Calculated properties

With r²SCAN ΔSCF, we obtain for the complex formed by the S vacancy and a Ta-on-W substitution in 2H-WS$_{2}$ (2H polytype, at the measured lattice, charge -1, atom: W with 5 S at 2.38 to 2.40 Å and 1 Ta at 3.04 Å, 2.4 Å from the defect) (remark: such values missed their lab check, which had only other elements) a W 4f core-level shift relative to the perfect crystal of -0.69 eV, an initial-state contribution to the W 4f core-level shift relative to the perfect crystal of -0.62 eV and a ΔE$_{B}$(W 4f) due to final-state effects (vs. the pristine host) of -0.07 eV.
With r²SCAN ΔSCF, we obtain for a W atom (bonded to 1 O at 2.31 Å and 8 W at 2.67 to 3.33 Å; 2.7 Å from the defect's centre; 0.3 Å outside the electrode's outer plane) at Si on Hf's site (2.8 Å into the monoclinic HfO2(010) from the electrode's outer plane) in a stack of monoclinic HfO2(010) between W(110) electrodes (remark: atoms' shifts narrowly missed their lab check; one small model of the interface; includes a wider rearrangement of the stack; atoms move off their sites) a W 4f core-level shift relative to the same atom in the defect-free structure of 0.26 eV.
Calculations on a W atom (bonded to 1 O at 2.16 Å and 8 W at 2.63 to 3.20 Å; 3.2 Å from the defect's centre; in the electrode's outer plane) at a W vacancy (in the electrode's outer plane) in a stack of W(110)/a-SiO$_{2}$/W(110) (+1.8 O/nm²) with PBEsol ΔSCF on r²SCAN geometries (remark: atoms' shifts narrowly missed their lab check; one small model of the interface; the stack has a lower, rebuilt form) yield a W 4f core-level shift relative to the same atom in the defect-free structure of -0.14 eV, a W 4f core-level shift in the initial-state approximation, with respect to the same atom in the absence of the defect of -0.17 eV and a final-state contribution to the W 4f core-level shift relative to the same atom without the defect of 0.03 eV.
With PBEsol ΔSCF on r²SCAN geometries, we obtain for a W interstitial defect in monoclinic HfO$_{2}$ in No. 14 (charge +4, atom: W with 7 O at 1.96 to 2.30 Å and 1 Hf at 2.51 Å, part of the defect) (remark: such values missed their lab check, which had only other elements; the ground state's spin is unsure) a W 4f core-level binding energy shift relative to substitutional W on the Hf site in charge state +2 of -1.58 eV.